DFT results

Calculations on an O atom (bonded to 1 In, 1 Ga and 1 Zn; 2.74 Å from the defect) at an O vacancy holding one H (charge +1; as H on metal; the missing O was bonded to 2 In, 1 Ga and 1 Zn; nearest metals Ga at 1.8 Å, In at 2.2 Å, In at 2.3 Å, Zn at 2.4 Å and In at 3.6 Å) in amorphous InGaZnO4 (cooled at 270 K/ps) with r2SCAN (remark: such values missed their lab check; a learned potential made the glass; the sign means little, as η is near 1) yield a quadrupole coupling C_Q of ¹⁷O of -2.53 MHz and a field-gradient asymmetry η of 0.90.